DFT results

Ge(100)-2×1 with each dimer capped by one SH and one H and all SH aligned along one side of the row, etch step (*Ge)2(*GeH)Ge(SH) + HF(g) → (*Ge)2(*GeH)GeF + H2S(g) (HF replacing SH), the Ge atom with initial neighbours S 2.27 Å, Ge 2.45 Å, Ge 2.46 Å, Ge 2.51 Å, cleaving its 2.27 Å bond, 1.28 nm² slab cell
functional: HSE06-D3(BJ)//r2SCAN+rVV10 with a ωB97M-V cluster correction
remark: r2SCAN+rVV10 missed its lab check on barriers
E<sub>act</sub> (adsorbed reactants → TS): 1.33 eV
transition-state energy minus the sum of the isolated reactant energies: 0.92 eV
activation energy of the reverse reaction starting from the adsorbed products: 1.04 eV

α-cristobalite SiO2(101) with 4.9 single silanols per nm², reaction O-Mn(C5H5)* + H2O + H2O → O-Mn(OH)* + CpH + H2O (co-reactant's ligand exchange; following O-H* + MnCp2 → O-Mn(C5H5)* + CpH; the grafted Mn is bonded to one O and one OH of the surface), 1.63 nm² cell
functional: ωB97M-V//r2SCAN+rVV10
remark: r2SCAN+rVV10 missed its lab check on barriers; a higher saddle may lie on the way; a second program differs on some of this step's energies; the reference surface isn't in its lowest form; the reference surface relaxed to a lower form
barrier height referenced to the adsorbed state: 1.60 eV
ΔE‡ measured from the infinitely separated reactants: -0.07 eV
reverse reaction barrier relative to the adsorbed product state: 0.88 eV
overall kinetic barrier for reaction and desorption (largest cumulative climb between any state and a later one): 1.88 eV

(100) surface of HfF<sub>4</sub>, ligand transfer F* + BF2Cl → Cl* + BF3, which hands Cl to a top Hf atom (originally bonded to 6 F), A = 1.52 nm² per surface cell
functional: rev-vdW-DF2//r2SCAN+rVV10
remark: r2SCAN+rVV10 missed its lab check on barriers
E(TS) − E(adsorbed state): 0.01 eV
relative energy of the transition state, with the separated reactants as zero: -0.44 eV
activation energy of the reverse reaction, measured from the adsorbed products: -0.02 eV

otherwise H-terminated Si(110), reaction GeCl3* + H* → GeCl2* + HCl(g) (elimination from an adsorbed fragment; the group's Cl leaves with the other site's H, and its Ge atom bonds to that site) at two bonded surface atoms (Ge-GeCl3 and Ge-H), lateral cell size 1.25 nm²
functional: HSE06-D3(BJ)//r2SCAN+rVV10
remark: not checked against measurements; the saddle may be that of another motion
barrier height ΔE‡: 1.98 eV
reverse barrier height measured from the adsorbed product state: 0.17 eV
overall kinetic barrier (largest E<sub>later</sub> − E<sub>earlier</sub> over all pairs of states, counting desorption): 2.08 eV

GaN(0001):Cl (3 Cl per 4 top Ga), ligand transfer Cl* + Hhfac → hfac* + HCl, which hands hfac to a top Ga atom (originally bonded to 3 N and 2 Cl), A = 1.05 nm² per surface cell
functional: HSE06-D3(BJ)//r2SCAN+rVV10
remark: r2SCAN+rVV10 missed its lab check on barriers; a higher saddle may lie on the way; a lower path may exist; the polar slab has an unscreened field
E(TS) − E(adsorbed state): 1.39 eV
relative energy of the transition state, with the separated reactants as zero: 0.95 eV

hydroxylated α-Al<sub>2</sub>O<sub>3</sub> (0001) with terminal and bridging OH densities of 5.1 and 5.1 nm⁻² respectively, reaction O-H* + InMe3 → O-InMe2* + CH4 (first ligand exchange), lateral cell size 1.37 nm²
functional: HSE06-D3(BJ)//r2SCAN+rVV10
remark: r2SCAN+rVV10 missed its lab check on barriers
E<sub>act</sub> (adsorbed reactants → TS): 0.60 eV
energy of the activated complex with the isolated reactants taken as zero: -0.33 eV
reverse barrier height measured from the adsorbed product state: 1.69 eV

Si(100)-(2×1), with one H on each dimer atom, etch step F2(g) → F (on a further Si and a further Si) + F (on the site's neighbour Si), with the surface's Si-Si parted (the first reaction of F2 near the Si-Si back bond of (*Si)2(*SiH)SiH; biaxially strained by -2%), 1.14 nm² cell
functional: r2SCAN+rVV10
remark: this method missed its lab check on barriers; another bond may react more easily; no saddle was found
E<sub>act</sub> (measured from the beginning of the reaction pathway): 0.00 eV

bixbyite-structure In<sub>2</sub>O<sub>3</sub>(111) fluorinated to 3.4 F per nm², ligand transfer F* + Al(CH3)3 → CH3* + AlF(CH3)2, which hands CH3 to a top In atom (originally bonded to 3 O and 3 F), A = 1.78 nm² per surface cell
functional: RPBE//r2SCAN+rVV10
remark: r2SCAN+rVV10 missed its lab check on barriers; a higher saddle may lie on the way; the reagent may bind far more strongly at the surface's O
E(TS) − E(adsorbed state): 0.82 eV
overall barrier height with desorption, max(E<sub>j</sub> − E<sub>i</sub>) for state j after state i: 1.17 eV